Simulation summary

PBEsol gives Y₂AlVO₇ [No. 8] a computed band gap of 2.92 eV.
PBEsol predicts that Mg₂Cd₂SiGeO₈ [No. 44] has a computed band gap of 1.71 eV.